Compound & Space group & Functional & Shear modulus [GPa] & Young's modulus [GPa] \\
\hline
Sc5Si3 & P63/mcm & r²SCAN & 77 & 180 \\
orthorhombic CaBeSe₂ & Fdd2, orthorhombic & r²SCAN & 29 & 73 \\
cubic Ni₆GeO₈ & Fm3̄m, cubic & r²SCAN+U & 101 & 257 \\
ScPtIn & P-62m & r²SCAN & 41 & 110 \\
monoclinic PdAu₂Pb₂ & C2/c, monoclinic & r²SCAN & 16 & 45 \\
monoclinic Co₃Pt₇ & C2/m, monoclinic & r²SCAN & 96 & 255 \\
SrMg2Ag4 & I4/mmm & r²SCAN & 22 & 59 \\
tetragonal NdCu₂Si₂ & I4/mmm, tetragonal & r²SCAN & 80 & 197 \\
tetragonal YAg₄Zn₂ & I4/mmm, tetragonal & r²SCAN & 22 & 61 \\
LiGaCl4 & P21/c & r²SCAN & 7 & 16 \\
SrCu(SO3)2 & C2/c & r²SCAN+U & 27 & 70 \\
cubic Mg₃NF₃ & Pm3̄m, cubic & r²SCAN & 92 & 220 \\
CuSc5S8 & F-43m & r²SCAN & 28 & 75 \\
Ti2Sn3O10 & Cmmm & r²SCAN & 106 & 274 \\
orthorhombic La₃Ag₁₁ & Immm, orthorhombic & r²SCAN+rVV10 & 21 & 59 \\
orthorhombic CdAlSbS & Pmn2₁, orthorhombic & r²SCAN & 24 & 63 \\